{"formula": "Mg3N2", "sg": "Ia-3", "case": "Ru substituting for Mg, 1 in 24", "xc": "HSE06", "cell parameter a [Å]": 9.932, "relative variation of the volume per atom [%]": 0.344}
{"formula": "Nb-Ir compound NbIr", "sg": "P4/mmm", "case": "Al substituting for Nb (Al_Nb), 12.5% Al", "xc": "r²SCAN", "cell parameter a [Å]": 2.939, "c [Å]": 3.621, "average distance from the dopant site to its 12 nearest neighbors [Å]": 2.802, "relative variation of the volume per atom [%]": -1.301}